Relaxed structures from a DFT study of Al(Me-amd) adsorbed on Al-terminated NiAl(100)

They can include metastable forms and reference structures, such as a clean host or a free molecule. Learned potentials proposed many of the starting structures, and made any amorphous part.

A slab (Al49C4H9N2Ni36), relaxed in rev-vdW-DF2 with the first 48 atoms held:
100
Lattice="10.3862 0 0 -3.9947 9.5872 0 0 0 25" pbc="T T F"
Al 1.997 0.4 6
Al 5.992 1.198 6
Al -0.399 1.997 6
Al 3.595 2.796 6
Al 7.59 3.595 6
Al 1.198 4.394 6
Al 5.193 5.193 6
Al -1.198 5.992 6
Al 2.796 6.791 6
Al 6.791 7.59 6
Al 0.399 8.389 6
Al 4.394 9.188 6
Ni 0 0 7.44
Ni 3.995 0.799 7.44
Ni 7.989 1.598 7.44
Ni 1.598 2.397 7.44
Ni 5.593 3.196 7.44
Ni -0.799 3.995 7.44
Ni 3.196 4.794 7.44
Ni 7.19 5.593 7.44
Ni 0.799 6.392 7.44
Ni 4.794 7.19 7.44
Ni -1.598 7.989 7.44
Ni 2.397 8.788 7.44
Al 1.997 0.4 8.881
Al 5.992 1.198 8.881
Al -0.399 1.997 8.881
Al 3.595 2.796 8.881
Al 7.59 3.595 8.881
Al 1.198 4.394 8.881
Al 5.193 5.193 8.881
Al -1.198 5.992 8.881
Al 2.796 6.791 8.881
Al 6.791 7.59 8.881
Al 0.399 8.389 8.881
Al 4.394 9.188 8.881
Ni 0 0 10.321
Ni 3.995 0.799 10.321
Ni 7.989 1.598 10.321
Ni 1.598 2.397 10.321
Ni 5.593 3.196 10.321
Ni -0.799 3.995 10.321
Ni 3.196 4.794 10.321
Ni 7.19 5.593 10.321
Ni 0.799 6.392 10.321
Ni 4.794 7.19 10.321
Ni -1.598 7.989 10.321
Ni 2.397 8.788 10.321
Al 5.99 1.206 11.748
Al 5.18 5.22 11.742
Al 4.395 9.186 11.733
Al 2.034 0.401 11.75
Al -0.391 2.023 11.759
Al 3.555 2.797 11.75
Al 7.603 3.607 11.771
Al 1.167 4.382 11.798
Al -1.196 5.954 11.814
Al 2.782 6.8 11.773
Al 6.812 7.556 11.757
Al 0.415 8.386 11.794
Ni -3.953 9.57 13.035
Ni 5.539 3.24 13.114
Ni 4.01 0.847 13.231
Ni 8.013 1.594 13.183
Ni 3.18 4.797 13.165
Ni 2.454 8.839 13.248
Ni 7.142 5.576 13.259
Ni 0.769 6.386 13.284
Ni 4.8 7.227 13.259
Ni -1.558 7.953 13.264
Ni 1.551 2.362 13.361
Ni -0.816 3.897 13.421
Al 2.041 0.359 14.594
Al 6 1.293 14.571
Al 3.608 2.836 14.594
Al 7.49 3.549 14.608
Al 5.149 5.19 14.597
Al 2.81 6.775 14.605
Al 6.769 7.629 14.62
Al 4.419 9.211 14.588
Al -0.421 1.791 14.656
Al 1.224 4.409 14.651
Al -1.285 5.905 14.733
Al 0.564 8.477 14.671
N 9.499 0.367 16.083
C 6.541 8.857 16.345
Al -1.165 7.879 16.389
N -2.451 9.414 16.448
H 8.113 1.693 16.965
C 8.804 0.898 17.286
H 1.241 1.751 17.346
H 5.158 7.595 17.445
C 1.793 0.813 17.526
H 2.866 1.061 17.543
C 6.16 8.035 17.574
H 6.863 7.193 17.692
H 8.204 0.126 17.794
H 9.509 1.329 18.012
H 1.514 0.415 18.516
H 6.157 8.607 18.518

A slab (Al49C4H9N2Ni36), relaxed in rev-vdW-DF2 with the first 48 atoms held:
100
Lattice="10.3862 0 0 -3.9947 9.5872 0 0 0 25" pbc="T T F"
Al 1.997 0.4 6
Al 5.992 1.198 6
Al -0.399 1.997 6
Al 3.595 2.796 6
Al 7.59 3.595 6
Al 1.198 4.394 6
Al 5.193 5.193 6
Al -1.198 5.992 6
Al 2.796 6.791 6
Al 6.791 7.59 6
Al 0.399 8.389 6
Al 4.394 9.188 6
Ni 0 0 7.44
Ni 3.995 0.799 7.44
Ni 7.989 1.598 7.44
Ni 1.598 2.397 7.44
Ni 5.593 3.196 7.44
Ni -0.799 3.995 7.44
Ni 3.196 4.794 7.44
Ni 7.19 5.593 7.44
Ni 0.799 6.392 7.44
Ni 4.794 7.19 7.44
Ni -1.598 7.989 7.44
Ni 2.397 8.788 7.44
Al 1.997 0.4 8.881
Al 5.992 1.198 8.881
Al -0.399 1.997 8.881
Al 3.595 2.796 8.881
Al 7.59 3.595 8.881
Al 1.198 4.394 8.881
Al 5.193 5.193 8.881
Al -1.198 5.992 8.881
Al 2.796 6.791 8.881
Al 6.791 7.59 8.881
Al 0.399 8.389 8.881
Al 4.394 9.188 8.881
Ni 0 0 10.321
Ni 3.995 0.799 10.321
Ni 7.989 1.598 10.321
Ni 1.598 2.397 10.321
Ni 5.593 3.196 10.321
Ni -0.799 3.995 10.321
Ni 3.196 4.794 10.321
Ni 7.19 5.593 10.321
Ni 0.799 6.392 10.321
Ni 4.794 7.19 10.321
Ni -1.598 7.989 10.321
Ni 2.397 8.788 10.321
Al 5.975 1.192 11.739
Al 1.987 0.413 11.768
Al -0.392 2.024 11.798
Al 3.562 2.778 11.761
Al 7.601 3.623 11.761
Al 1.186 4.359 11.805
Al 5.199 5.203 11.753
Al -1.189 5.978 11.775
Al 2.797 6.773 11.767
Al 6.788 7.598 11.762
Al 0.411 8.38 11.752
Al 4.416 9.198 11.763
Ni 5.56 3.184 13.135
Ni 3.96 0.795 13.245
Ni 7.944 1.642 13.154
Ni 3.219 4.749 13.197
Ni 4.803 7.2 13.241
Ni -1.598 7.996 13.186
Ni 2.446 8.793 13.187
Ni 0.035 0.014 13.278
Ni 7.213 5.631 13.254
Ni 0.793 6.335 13.276
Ni 1.599 2.316 13.384
Ni -0.832 4.064 13.396
Al 0.539 8.401 14.516
Al 5.991 1.223 14.579
Al -0.485 1.994 14.621
Al 3.635 2.781 14.64
Al 7.504 3.595 14.592
Al 5.196 5.157 14.583
Al 2.839 6.76 14.595
Al 6.726 7.587 14.623
Al 4.367 9.24 14.605
Al 2.009 0.282 14.729
Al 1.244 4.376 14.655
Al -1.242 6.107 14.722
C -2.893 7.733 16.518
N -1.716 6.731 16.588
N -2.18 9.105 16.59
Al -0.446 8.21 16.806
H 0.294 0.813 17.379
H 7.749 4.951 17.359
H 1.973 1.382 17.547
H -0.87 5.057 17.534
H 6.014 6.545 17.543
H 5.679 8.277 17.549
C 1.329 0.49 17.593
C -1.803 5.639 17.582
C 6.487 7.535 17.636
H 1.368 0.094 18.62
H -1.919 6.012 18.612
H 6.917 7.615 18.651
